[DD-PBE0 on HSE06 geometries] ordered Hf0.5Zr0.5O2 (Pc), C-vacancy pair (C_O–V_O), polar orthorhombic phase, Hf and Zr in alternate (001) planes, charge -1, spin 1/2, on the O site with 1 Hf and 2 Zr at a mean 2.11 Å and the O site with 2 Hf and 2 Zr at a mean 2.19 Å, about C1 symmetry, nucleus: O with 2 Zr at 2.06 to 2.20 Å and 1 Hf at 2.09 Å, 3.73 Å from the atom with the most spin (remark: this charge is never the stable one): a_iso(¹⁷O) = -7.19 MHz, ¹⁷O anisotropic HFCC A_aniso (A∥ = A_iso + 2A_aniso) = -2.45 MHz, eQV_zz/h at the ¹⁷O nucleus = 1.47 MHz, Voronoi atomic spin population ρ = 0.038 electrons
[HSE06] m-HfO2, Si-O pair (Si_Hf–O_i), charge -1, spin 1/2, about C1 symmetry, nucleus: O with 3 Hf at 2.09 to 2.15 Å, 4.45 Å from the atom with the most spin (remark: this charge is never the stable one): a_iso(¹⁷O) = -7.26 MHz, ¹⁷O anisotropic HFCC A_aniso (A∥ = A_iso + 2A_aniso) = -2.60 MHz, eQV_zz/h at the ¹⁷O nucleus = 1.06 MHz, asymmetry parameter η = 0.74, Voronoi atomic spin population ρ = 0.014 electrons, site-projected net spin of s character (PAW sphere) = 0.001 electrons